InGaZnO4 in the amorphous state, O atom (bonded to 2 In and 1 Ga; 2.88 Å from the defect) at interstitial H (charge -1; as H on metal; nearest metals Zn at 1.7 Å, In at 1.9 Å, Zn at 2.4 Å, In at 3.1 Å and Ga at 3.5 Å) by r²SCAN (remark: such values missed their lab check; a learned potential made the glass; usually not the lowest form at this charge) => ¹⁷O NMR quadrupolar coupling parameter C_Q 4.33 MHz, electric-field-gradient (EFG) asymmetry η 0.20